First-principles data

Calculations on In-site Cr in a-O$_{0.5714}$In$_{0.1429}$Ga$_{0.1429}$Zn$_{0.1429}$ (mean over sites) with hybrid DFT (HSE06) (remark: this method failed its lab check; a learned potential made the glass) yield a transition level above valence band (+3/+2) of 0.33 eV, a transition level below conduction band (+3/+2) of 2.37 eV, a transition level above valence band (+2/+1) of 0.81 eV, a transition level below conduction band (+2/+1) of 1.89 eV, a transition level above valence band (+1/0) of 1.80 eV and a transition level below conduction band (+1/0) of 0.89 eV.
Calculations on amorphous As41Se59 with r2SCAN+rVV10 (remark: a learned potential made the glass) yield a mean Born charge (As) of 1.69 e and a mean Born charge (Se) of -1.18 e.
With r2SCAN with HSE06's shift, we obtain for a-Ge$_{27}$Sb$_7$Se$_{56}$Te$_{10}$ (remark: a learned potential made the glass; this method failed a lab check: Tauc gap, between like materials) a calculated Tauc gap of 1.311 eV.
With r2SCAN+rVV10, we obtain for a-SiBaBLaO$_x$N$_y$ (Si:Ba:B:La = 84:6:5:5, O:N = 78:22) (remark: a learned potential made the glass; this method failed its lab check; its conductivities tend to be low) a Allen-Feldman thermal conductivity (600 K) of 0.978 W/(m K).
Calculations on a-Ge$_{19}$Se$_{27}$Te$_{54}$ with DFT (r2SCAN) (remark: a learned potential made the glass) yield a static dielectric constant of 18.921.
Calculations on a-Sn$_{0.7}$In$_{0.24}$Ga$_{0.06}$O$_{1.85}$ with DFT (r2SCAN) (remark: a learned potential made the glass) yield a static dielectric constant of 15.441.
Calculations on a-As$_{39}$S$_{27}$Te$_{34}$ with r2SCAN with HSE06's shift (remark: a learned potential made the glass; this method failed a lab check: Tauc gap, between like materials) yield a calculated Tauc gap of 0.983 eV.
With hybrid DFT (HSE06), we obtain for O-site N in a-O$_{0.5714}$Al$_{0.2857}$Mg$_{0.1429}$ (mean over sites) (remark: this method failed its lab check; a learned potential made the glass) a transition level above valence band (+1/0) of 1.59 eV, a transition level below conduction band (+1/0) of 3.58 eV, a transition level above valence band (0/-1) of 1.93 eV, a transition level below conduction band (0/-1) of 3.24 eV, a transition level above valence band (+1/-1) of 1.76 eV and a transition level below conduction band (+1/-1) of 3.41 eV.